{"formula": "ScGa3O6", "sg": "Cm", "xc": "PBE", "remark": "doubtful", "hole mass (harmonic mean over directions) [m_e]": 1.087}
{"formula": "tetragonal ordered Hf0.5Zr0.5O2", "sg": "P-4m2, #115", "xc": "AM05", "remark": "doubtful", "hole mass (harmonic mean over directions) [m_e]": 1.196}